Within HSE06 ΔSCF on r2SCAN+rVV10 geometries, a C atom (in C3H7AlO; bonded to 3 H and C; one of 2 alike) of the adsorbed product of the step O-H* + O-AlMe(OiPr)* → (O)2Al(OiPr)* + CH4 (earlier: AlMe2(OiPr) monomer binds at O-H and loses Me as CH4) on hydroxylated monoclinic HfO2(-111) surface (2.3 terminal OH/nm², 2.3 bridging OH/nm²) (coverage 0.76 × 10¹⁴ cm⁻²) (remark: not checked against measurements; the product may have lower forms) is found to have a C 1s binding energy shift relative to C bonded to 3 H and C in gas-phase AlMe2(OiPr) of -0.49 eV.